Simulation summary

[r2SCAN with HSE06 band edges + a polaron self-interaction correction] Al3GaP4 (space group P-43m), point defect Zr_{Al}, an ordered alloy (remark: such peaks were too low in GaN; this method missed its lab check on levels): emission peak if radiative (hole capture at charge 0) = 1.43 eV
[r²SCAN] a-GaZnO (Ga:Zn = 1:1), Ga atom (neighbours O at 1.82, 1.82, 1.86 and 1.91 Å; nearest metal Ga at 2.99 Å; 4.97 Å from the defect) at an O vacancy holding one H (charge 0; as H on metal; the missing O was bonded to 1 Ga and 2 Zn; nearest metals Zn at 1.6 Å, Ga at 1.9 Å, Zn at 1.9 Å, Ga at 3.3 Å and Ga at 3.4 Å) (remark: not checked against measurements; a learned potential made the glass; this method's Ga and In couplings were 30 to 70% too small in two measured radicals; the isotropic part lacks core polarization; this form is never the stable one in HSE06): isotropic ⁶⁹Ga hyperfine coupling = 118 MHz, principal ⁶⁹Ga hyperfine value (smallest in size) = 113 MHz, principal ⁶⁹Ga hyperfine value (middle in size) = 114 MHz, principal ⁶⁹Ga hyperfine value (largest in size) = 129 MHz
[r²SCAN] magnesium oxide (MgO) (space group Fm-3m), (210) facet, 15.9 Å slab, with a stepped cut in a cell of 4.20 × 9.38 Å, for the outermost O atom: Bader charge = -1.67 e, shortest O-Mg distance = 2.033 Å
[rev-vdW-DF2] Ir(100) surface with adsorbed Ir(cyclo[CCHCHCHCH])(CH2CHCHCH2) (remark: an adsorbate's ring lies on the surface, and has nearly left its metal): net Bader charge on the adsorbate = -0.21 e, work function change on adsorption (one adsorbate per 1.86 nm²) = -0.94 eV, highest harmonic wavenumber of the adsorbate = 3116 cm-1
[RPBE//rev-vdW-DF2] the reaction SiF2N(CH3)2* → SiFN(CH3)2* + F* on Mo/Si-terminated tetragonal MoSi2(110) (remark: not checked against measurements): reaction energy (each species adsorbed separately) = 0.62 eV
[r2SCAN+rVV10] layered hexagonal phase of Zn0.67Mg0.33O with lanthanum on 8.33% of the cation sites and a compensating cation-vacancy concentration of 4.17% of those sites, constrained to stay flat, stress-free, one quasi-random Zn26Mg16La4O48 cell (remark: not checked against measurements): energy relative to the wurtzite phase = 72.6 meV per formula unit
[DD-PBE0 on HSE06 geometries] alpha-aluminum oxide (space group R-3c), Hf_{Al}–La_{Al} complex, charge 0, spin 1/2, about C3 symmetry, nucleus: O with 3 Al at 1.80 to 1.94 Å and 1 La at 2.16 Å, 4.05 Å from the atom with the most spin, mean of 3 alike: isotropic ¹⁷O hyperfine coupling a = -2.90 MHz, axial ¹⁷O hyperfine coupling b (A∥ = a + 2b) = -0.74 MHz, quadrupole coupling eQVzz/h of ¹⁷O = 3.90 MHz, net spin on the atom (in its Voronoi cell) = 0.005 electrons
[harmonic transition-state theory on rev-vdW-DF2] the reaction WCl* → W* + Cl* on Si-terminated tetragonal WSi2(112) precovered with 12.1 Si per nm², 1.24 nm² cell (remark: this method missed its lab check on clean surfaces' barriers; the surface itself rearranges): log10 of the forward rate constant in s⁻¹ (200 °C) = 7.2, log10 of the forward rate constant in s⁻¹ (300 °C) = 8.2, log10 of the forward rate constant in s⁻¹ (400 °C) = 8.8
[HSE] rutile GeO2 (space group P42/mnm), Si on Ge's site next to a vacancy of O, in its lowest form at each charge (remark: not checked against measurements): lowest principal value of the elastic dipole (positive if it expands the crystal) (charge +2, Fermi level at the valence band top) = -10.4 eV, middle principal value of the elastic dipole (positive if it expands the crystal) (charge +2, Fermi level at the valence band top) = -3.0 eV, highest principal value of the elastic dipole (positive if it expands the crystal) (charge +2, Fermi level at the valence band top) = 10.6 eV
[DD-RSH-CAM] α-arsenic tritelluride (space group C2/m), point defect Ni_{i} (remark: a lower state may be missing; a further charge may be stable; this method missed its lab check): lowest stable charge = 0.00 e
[r²SCAN] amorphous InGaZnO4, In atom (bonded to 5 O; to 6 O without the defect; 2.05 Å from the defect) at an O vacancy holding one H (charge -1; as H on metal; the missing O was bonded to 3 In and 1 Zn; nearest metals In at 2.1 Å, In at 2.1 Å, In at 2.4 Å, Zn at 2.4 Å and Zn at 3.0 Å) (remark: such values missed their lab check, which had only other elements; a learned potential made the glass; it may ionize in a larger cell; metals trap two of the electrons, and in HSE06 such forms are almost never as stable as charge +1): quadrupole coupling C_Q of ¹¹⁵In = 188 MHz, field-gradient asymmetry η = 0.14
[ωB97X-D3(BJ)] gas-phase reaction Ru(cyclo[CHCHCHCHN])(EtCp) + Si(CH3)(OSiH3)3 → Ru(cyclo[CHCHCHCHN])(CH3) + Si(OSiH3)3(cyclo[C(CH2CH3)CHCHCHCH]), second reactant: a molecular model of a methyl; surface modeled: a low-k organosilicate: transition-state entropy at 298 K and 1 bar (relative to the separated reactants, singlet path, step 1 of 2) = -233.4 J/(mol K), zero-point contribution to the transition-state enthalpy (relative to the separated reactants, singlet path, step 1 of 2) = 3.7 kJ/mol
[rev-vdW-DF2] bare (010) facet of the β polymorph of Ga2O3, ordered monolayer of C6H6O (R-OH → RO* + H*, R = phenyl, H* on a surface anion), 1.46 molecules per nm², 1 per cell (remark: not checked against measurements; the uncoated surface has a lower, rebuilt form; includes a rearrangement of the surface): reaction energy per molecule (from the uncoated surface and the gas, negative if favourable) = -2.58 eV, reaction energy per area (from the uncoated surface and the gas, negative if favourable) = -3.8 eV/nm²
[DD-PBE0 on HSE06 geometries] hafnia (HfO2) (space group Pca2_1), Si_{Hf}–Y_{Hf} complex, charge 0, spin 1/2, about C1 symmetry, nucleus: O with 3 Hf at 2.08 to 2.22 Å and 1 O at 2.19 Å, 2.19 Å from the atom with the most spin (remark: a lower, rearranged state exists; the electron may be partly the host's own): isotropic ¹⁷O hyperfine coupling a = -62.2 MHz, axial ¹⁷O hyperfine coupling b (A∥ = a + 2b) = -57.6 MHz, quadrupole coupling eQVzz/h of ¹⁷O = -4.31 MHz, net spin on the atom (in its Voronoi cell) = 0.349 electrons
[transition-state theory on rev-vdW-DF2 with r2SCAN+rVV10's prefactor] single Pt adatom on clean NiAl(110) (remark: the same calculation in r2SCAN+rVV10 missed its lab check on barriers): rate per path of hopping in the easiest direction (25 °C) = 12000 s⁻¹, rate per path of hopping in the easiest direction (100 °C) = 530000 s⁻¹, rate per path of hopping in the easiest direction (250 °C) = 4.1e+07 s⁻¹, rate per path of hopping in the easiest direction (400 °C) = 4.5e+08 s⁻¹
[rev-vdW-DF2] Rh(111) with no preadsorbed species, band of the umbrella of CH3 bonded to C (2 modes per cell) at the reacting site after the step ZnEt2 → ZnEt* + Et*, 1.0 nm² cell (remark: not checked against measurements; the product may have lower forms): infrared intensity (per cell, field normal to the surface) = 3.1 km/mol
[HSE] α-quartz silica, Ga_{Si}–K_{i} complex, charge +1, spin 1/2, about C1 symmetry, nucleus: Si with 4 O at 1.60 to 1.62 Å, 3.53 Å from the atom with the most spin (remark: HSE06, which gave the structure, may spread the hole too far; the isotropic part lacks core polarization): principal ²⁹Si hyperfine value (smallest in size) = 7.20 MHz, principal ²⁹Si hyperfine value (middle in size) = 8.12 MHz, principal ²⁹Si hyperfine value (largest in size) = 8.90 MHz
[GGA-PBEsol] Co(0001) with no preadsorbed species, band of the twist of CH2 bonded to C and S (mixed with the rock of CH3 bonded to C; the lower in wavenumber of 2 such; one mode per cell) at the reacting site after the step EtSH → SEt* + H* (EtSH dissociates at a bond to H), 0.8 nm² cell (remark: not checked against measurements; the product may have lower forms): infrared intensity (per cell, field normal to the surface) = 0.2 km/mol
[PBE0-D3(BJ)/SMD//B3LYP-D4] cleavage of the Si–O bond by the oxygen atom of NH2OH in a Si(OSiH3)2F-OSiH3 cluster representing SiO2 in water, 3 further explicit waters, etchant at 1 mol/L, associative path (remark: this method missed its lab check): Gibbs energy of the reactant complex relative to the separated reactants (25 °C) = 28.2 kJ/mol, Gibbs energy of the first transition state relative to the separated reactants (Si-O forms, 25 °C) = 45.9 kJ/mol, Gibbs energy of the first intermediate relative to the separated reactants (adduct, 25 °C) = 19.9 kJ/mol, Gibbs energy of the second intermediate relative to the separated reactants (adduct, 25 °C) = 76.1 kJ/mol, Gibbs energy of the product complex relative to the separated reactants (25 °C) = 27.7 kJ/mol
[r²SCAN] Ta (space group P42/mnm), H trapped at a vacancy, the lowest of the inequivalent Ta sites, H next to 4 Ta: Bader charge of H = -0.60 e, Bader volume of H = 6.0 Å³
[G0W0@ωB97X-D3(BJ)//ωB97X-D3(BJ)] gaseous Se(SiH3)2, name: bis(silyl)selenium (remark: not checked against measurements): binding energy of occupied level 8 (counted from the highest, with levels of like energy grouped) = 22.0 eV
[r²SCAN] amorphous Ga-Zn oxide (Ga:Zn = 1:2), Zn atom (neighbours O at 1.90, 1.96 and 2.00 Å; H at 1.67 Å; nearest metal Zn at 3.01 Å; 1.67 Å from the defect) at interstitial H (charge -1; as H on metal; nearest metals Zn at 1.7 Å, Zn at 1.8 Å, Zn at 2.7 Å, Zn at 3.0 Å and Zn at 3.3 Å) (remark: not checked against measurements; a learned potential made the glass; usually not the lowest form at this charge; includes a lasting rearrangement of the glass; without the cell's charged background, about 0.2 eV higher per unit of positive charge; with the core hole its sign may differ): initial-state Zn 1s binding-energy shift (relative to its element's mean in the defect-free film) = -0.09 eV, initial-state Zn 1s binding-energy shift (relative to the same atom without the defect) = 0.42 eV
[HSE06 on r2SCAN+rVV10 geometries] Pca2₁ HfO2 with 6.25% Gd on cation sites, compensated by vacancies on 1.56% of O sites, (001) film at 0% biaxial strain, one quasi-random Hf30Gd2O63 cell, lowest unconstrained path found for polarization reversal in 32 formula units (remark: not checked against measurements; the path passes a structure below both polar states): switching barrier = 34.7 meV per formula unit
[DD-PBE0 on HSE06 geometries] diamond cubic Si (space group Fd-3m), Bi on Si's site next to S on Si's site, charge 0, spin 1/2, about Cs symmetry, nucleus: Si with 1 S at 2.30 Å and 3 Si at 2.33 to 2.36 Å, 4.0 Å from the atom with the most spin (remark: probably depends on the cell's size): net spin on the atom (in its Voronoi cell) = 0.076 electrons